Simulation summary

1. La2RhSe (space group P4/mmm): MACE-MPA-0 (machine-learned potential) lowest optical phonon at the zone centre (negative if imaginary) 32.61 cm⁻¹
2. chalcopyrite ZnSiP2, under uniaxial strain of -0.8% in the [100] direction: DFT-PBEsol lowest optical phonon at the zone centre (negative if imaginary) 100.8 cm⁻¹, mean lattice thermal conductivity at 300 K 27.36 W/(m K), lattice thermal conductivity across the c axis at 300 K 26.59 W/(m K), lattice thermal conductivity along the c axis at 300 K 28.88 W/(m K), mean lattice thermal conductivity at 300 K with a single isotope of each element 28.35 W/(m K)
3. OsTlOCl4 (space group No. 12), biaxial ε∥ = +2%, (100) plane: rVV10 lowest optical phonon at the zone centre (negative if imaginary) 34.88 cm⁻¹
4. NiB (space group No. 63), under uniaxial strain of -3% in the [010] direction: MACE-MPA-0 (machine-learned potential) lowest optical phonon at the zone centre (negative if imaginary) 206.0 cm⁻¹
5. KRbH2F4 (space group I422): DFT (LDA) lowest optical phonon at the zone centre (negative if imaginary) 83.27 cm⁻¹, mean electronic relative permittivity 2.059, long-wavelength refractive index (mean over directions) 1.435, birefringence (extraordinary less ordinary index) -0.016
6. Ga2AlBP4 (space group No. 160), biaxial ε∥ = -0.75%, (11-20) plane: DFT-PBEsol lowest optical phonon at the zone centre (negative if imaginary) 67.27 cm⁻¹
7. PdAu2Zn2 (space group No. 166), biaxial ε∥ = -1%, (0001) plane: DFT-PBEsol lowest optical phonon at the zone centre (negative if imaginary) 100.1 cm⁻¹
8. Sn4SSeTe2 (space group No. 160), under 3 GPa: DFT-PBEsol lowest optical phonon at the zone centre (negative if imaginary) 52.12 cm⁻¹